crystal & space group & case & method & remark & result & lab value \\
\hline
Pt$_{3}$S$_{2}$Se$_{4}$ & C2/m, #12 & two-dimensional (2D) nanosheet, 1-layer & DFT-LDA & doubtful: it includes the strain energy of another functional's geometry & formation energy -0.3 eV/atom & - \\
ordered ScAuSn$_{0.5}$Ge$_{0.5}$ & P-4m2, #115 & Sn$_{i}^{0}$, supercell of 24 atoms & DFT (r2SCAN) & - & largest shift of a host atom 2.614 Å & - \\
Fe$_{2}$Ni$_{3}$Pt$_{3}$ & P4mm, #99 & - & WC & - & density of states within about 0.4 eV of the Fermi level 0.928 states/eV per atom; spin polarisation near the Fermi level -50.18 %; largest spin moment on one atom 3.196 μB & - \\
beta-Cl$_{2}$Mg & P-3m1, #164 & - & PBE0@PBE & - & calculated band gap 7.7 eV & Cl2Mg (R-3m): band gap = 9.2 eV \\
Heusler Ru$_{2}$SnTi & - & (110) slab, slab thickness = 6.6 Å & DFT (r2SCAN) & - & work function 4.4 eV & - \\
HfS$_{2}$SnTe$_{2}$ & P2/m, #10 & - & PBE+D3(BJ) & - & volume 27 Å³/atom & - \\
MoRu & P-6m2, #187 & (11-20) slab, slab thickness = 6.9 Å & PET-OMat-S (machine-learned potential) & - & surface energy 2.6 J/m2 & - \\
GaLuO$_{3}$ & C2/m, #12 & - & DFT (r2SCAN) & - & mean electron effective mass 0.36 m_e & - \\